Simulation summary

[r2SCAN+U shifted to the HSE06 gap] Ac2 O6 Sc1 V1 in P21/c, no. 14: n(0) = 2.08, optical permittivity ε_opt = 4.34, RI at 589 nm = 2.12, Δn(λ → ∞) = 0.047, birefringence at a wavelength of 589 nm = 0.053, V-number = 34
[r2SCAN+rVV10] Br4 Ga1 Na2 Tl1 in P2/m, no. 10: hole effective mass m_h* normal to the (001) plane = 0.39 m0, a-axis hole effective mass = 1.9 m0, hole effective mass along the b axis = 1.9 m0
[r2SCAN+rVV10] Br6 K2 S1 in Fm-3m, no. 225: mean atoms-in-molecules (AIM) charge on K = 0.88 e, mean atoms-in-molecules (AIM) charge on S = 0.51 e, mean atoms-in-molecules (AIM) charge on Br = -0.38 e
[r2SCAN] Sc2 Sn4 Ti3 in P21/c, no. 14: N(E_F) with SOC = 0.51 per eV per atom
[r2SCAN+U] NiPt2O2(AsO4) in C2/c: As 4p electron count per atom (filled states) = 1.6, mean energy of the filled arsenic 4p states measured from the Fermi level = -4.96 eV, O 2p electron count per atom (filled states) = 4.9, mean energy of the filled oxygen 2p states measured from the Fermi level = -4.50 eV
[r2SCAN] WO3 in Pm: energy offset between the first and second valence bands = 0.01 eV
[r2SCAN] Ba1 Ge1 Mg2 in P4/nmm, no. 129: interband ε_2 at 3 eV = 14, interband ε_2 at 5 eV = 4.8
[r2SCAN+rVV10] C13H12F3NO2 in P21: formation energy per atom = -0.39 eV/atom